{"formula": "Cu replacing Al at the coincidence heterointerface of RuAl(110) and the Si-terminated (111) face of 3C-SiC", "case": "substituting on the most compressed Al site, one solute atom per 1.64 nm², matched at 13:20 surface cells, rotated by 16.1°, SiC strained by 0.8% and -1.3%", "xc": "DFT (r2SCAN)", "remark": "not checked against measurements; an idealized interface, with no sites tried inside the SiC; the host has moments that may be an artifact", "ΔE_seg from a substitutional site in bulk RuAl (negative = attractive) [eV]": -0.08}
{"formula": "manganese substituting for ruthenium at the Σ7 (321)[-111] symmetric tilt grain boundary in CsCl-type RuAl", "case": "substituting on the most compressed Ru site, one solute atom per 1.00 nm²", "xc": "DFT (r2SCAN)", "remark": "not checked against measurements", "ΔE_seg from a substitutional site in bulk RuAl (negative = attractive) [eV]": -0.17}
{"formula": "titanium on Al sites in the RuAl(110) / N-terminated TiN(111) coincidence interface", "case": "one solute atom per 1.64 nm², matched at 13:21 surface cells, rotated by 11.3°, TiN strained by 1.7% and -1.2%", "xc": "DFT-PBEsol", "remark": "not checked against measurements; an idealized interface, with no sites tried inside the TiN", "lowest segregation energy, referenced to a substitutional site in bulk RuAl (negative values favour segregation) [eV]": -0.85}
{"formula": "P substituting for Al at the coincidence interface of RuAl(110) with O-terminated α-quartz SiO2(0001)", "case": "one solute atom per 1.26 nm², matched at 10:6 surface cells, rotated by 0°, SiO2 strained by 1.1% and -1%", "xc": "RPBE", "remark": "not checked against measurements; an idealized interface, with no sites tried inside the SiO2; the partner has distorted; the host has moments that may be an artifact; the interface was relaxed in a higher electronic state", "lowest segregation energy, referenced to a substitutional site in bulk RuAl (negative values favour segregation) [eV]": -0.43}